Computed values

compound & system & theory & remark & result \\
\hline
free-standing (011) slab of monoclinic (P21/c) Hf0.5Zr0.5O2 with 8 cation layers & ordering: alternating Hf/Zr planes, surface substitution: O → 2 Cl, substitutions per face per cell: 1, cell area: 38 Å² & r²SCAN+rVV10 & not checked against measurements & average bond length in cation layer 1 from the surface with the higher vacuum level 2.175 Å; average bond length in cation layer 2 from the surface with the higher vacuum level 2.125 Å; average bond length in cation layer 3 from the surface with the higher vacuum level 2.132 Å; average bond length in cation layer 4 from the surface with the higher vacuum level 2.132 Å; average bond length in cation layer 5 from the surface with the higher vacuum level 2.132 Å; average bond length in cation layer 6 from the surface with the higher vacuum level 2.132 Å \\
unsupported w-GaN(0001) film (P6_3mc, 6 cation layers) & 2×2 supercell, 2 F⁻ adsorbed on the positive surface and as many H⁺ on the negative surface per 35 Å² cell & r²SCAN+rVV10 & not checked against measurements & average nearest-neighbour bond length in cation plane 1 starting from the polarisation's positive face 1.916 Å; average nearest-neighbour bond length in cation plane 2 starting from the polarisation's positive face 1.933 Å; average nearest-neighbour bond length in cation plane 3 starting from the polarisation's positive face 1.939 Å; average nearest-neighbour bond length in cation plane 4 starting from the polarisation's positive face 1.939 Å; average nearest-neighbour bond length in cation plane 5 starting from the polarisation's positive face 1.939 Å; average nearest-neighbour bond length in cation plane 6 starting from the polarisation's positive face 1.922 Å \\
a free-standing (101) film of 6 cation layers cut from rutile (P42/mnm) GeO2 & 2×1 cell, with 1 × (3 O replaced by 2 N) on each face per 46 Å² cell & r²SCAN+rVV10 & not checked against measurements & average bond length in cation layer 1 from the surface (averaged over both surfaces) 1.826 Å; average bond length in cation layer 2 from the surface (averaged over both surfaces) 1.887 Å; average bond length in cation layer 3 from the surface (averaged over both surfaces) 1.888 Å \\
free-standing (101) slab of polar orthorhombic (Pca21) ZrO2 with 8 cation layers & polar along c, each face carrying 3 NH in place of 3 O per 37 Å² & r²SCAN+rVV10 & not checked against measurements; it may have no barrier to the lower form; only metastable & average nearest-neighbour bond length in cation plane 1 starting from the polarisation's positive face 2.093 Å; average nearest-neighbour bond length in cation plane 2 starting from the polarisation's positive face 2.139 Å; average nearest-neighbour bond length in cation plane 3 starting from the polarisation's positive face 2.145 Å; average nearest-neighbour bond length in cation plane 4 starting from the polarisation's positive face 2.125 Å; average nearest-neighbour bond length in cation plane 5 starting from the polarisation's positive face 2.118 Å; average nearest-neighbour bond length in cation plane 6 starting from the polarisation's positive face 2.152 Å \\
freestanding HfO2 membrane with (112) faces and 8 cation layers, derived from the tetragonal P42/nmc polymorph & indexed to lattice parameters 3.6, 3.6 and 5.2 Å, both faces N-substituted, each with 1 × (2 N for 3 O) per 36 Å² cell & r²SCAN+rVV10 & not checked against measurements; it may have no barrier to the lower form; only metastable & average bond length in cation layer 1 from the surface (averaged over both surfaces) 2.058 Å; average bond length in cation layer 2 from the surface (averaged over both surfaces) 2.146 Å; average bond length in cation layer 3 from the surface (averaged over both surfaces) 2.157 Å; average bond length in cation layer 4 from the surface (averaged over both surfaces) 2.113 Å \\
unsupported 6-cation-layer slab model of the brookite TiO2 (001) surface & indexed to lattice parameters 9.2, 5.4 and 5.1 Å, both faces N-substituted, each with 1 × (2 N for 3 O) per 50 Å² cell & r²SCAN+rVV10 & not checked against measurements & average bond length in cation layer 1 from the surface (averaged over both surfaces) 1.875 Å; average bond length in cation layer 2 from the surface (averaged over both surfaces) 1.950 Å; average bond length in cation layer 3 from the surface (averaged over both surfaces) 1.942 Å \\